Simulation summary

Crystal	Space group	System	Functional	Remark	Result
AlCsTe2	C2/c	-	SCAN	-	orientationally averaged effective hole mass (harmonic average) 0.922 m0
CaS3Zn2	C2/m	-	DFT-PBEsol	-	orientationally averaged effective hole mass (harmonic average) 0.503 m0; Voigt–Reuss–Hill shear modulus 29.67 GPa; Young's modulus (Voigt–Reuss–Hill average) 79.10 GPa; Poisson's ratio (Voigt–Reuss–Hill average) 0.333; polycrystalline longitudinal elastic wave velocity vl 5.360 km/s
ferroelectric lithium tantalate	-	-	TASK	doubtful	orientationally averaged effective hole mass (harmonic average) 3.476 m0
C52H46O4	P-1	-	DFT (LDA)	-	orientationally averaged effective hole mass (harmonic average) 2.554 m0
CdCl6CsY	P312	-	DFT-r2SCAN	doubtful	orientationally averaged effective hole mass (harmonic average) 7.634 m0
Fe2N3NaSr2	C2/c	-	DFT-PBEsol	doubtful: the gap is so narrow that the bands may be inverted	orientationally averaged effective hole mass (harmonic average) 0.861 m0
C14H4Br10	P-1	-	rVV10	-	orientationally averaged effective hole mass (harmonic average) 2.230 m0
InN6Sc4Y	P3m1	-	rMS-RPBEl	-	orientationally averaged effective hole mass (harmonic average) 0.401 m0
Li4Sc3Te8Y	C2/m	-	optB88-vdW	-	orientationally averaged effective hole mass (harmonic average) 0.267 m0
C7H8O2Te	P-1	-	HISS+SOC	doubtful	orientationally averaged effective hole mass (harmonic average) 1.961 m0
AsAu3S4	Pmn21	-	PBEsol+D3(BJ)	doubtful: the gap is so narrow that the bands may be inverted	orientationally averaged effective hole mass (harmonic average) 0.383 m0
Tl2H4AsPO8	C2	on the lattice of Cs2H4AsPO8	DFT-r2SCAN	doubtful	orientationally averaged effective hole mass (harmonic average) 3.428 m0
MgCd3Se2Te2	Cmm2	-	DFT-r2SCAN	-	orientationally averaged effective hole mass (harmonic average) 0.302 m0; median energy of optical transitions 5.113 eV
AlInO6W	P-31c	-	DFT-PBEsol	-	orientationally averaged effective hole mass (harmonic average) 1.733 m0
palmierite-type strontium orthovanadate	-	+2% biaxial (10-10) strain at constant perpendicular cell length	DFT (LDA)	doubtful	orientationally averaged effective hole mass (harmonic average) 2.090 m0
Al4O12Ti2Zr	R-3	-	LAK	doubtful	orientationally averaged effective hole mass (harmonic average) 1.713 m0
BrCl3Fr3Na	Amm2	-	mBEEF	doubtful	orientationally averaged effective hole mass (harmonic average) 1.778 m0
BrH3Sn	Cmc21	-	PBEsol+D3(BJ)	-	orientationally averaged effective hole mass (harmonic average) 0.890 m0
Al4GdO12Y3	Pm	-	DFT-HSE06	-	orientationally averaged effective hole mass (harmonic average) 0.988 m0; max. atomic spin moment ms 6.930 Bohr magnetons
CsLaO6Si2	P4/mmm	-	DFT-r2SCAN	doubtful	orientationally averaged effective hole mass (harmonic average) 0.950 m0
AgC2Rb	P42/mmc	-	TASK	doubtful	orientationally averaged effective hole mass (harmonic average) 1.019 m0
CsNa2P	Pmmn	-	SCAN+rVV10	-	orientationally averaged effective hole mass (harmonic average) 1.299 m0
Br4CaRb2	I4/mmm	-	LAK	-	orientationally averaged effective hole mass (harmonic average) 2.029 m0
Pb4SSe2Te	P4mm	-	DFT-PBEsol	doubtful: the gap is so narrow that the bands may be inverted	orientationally averaged effective hole mass (harmonic average) 0.160 m0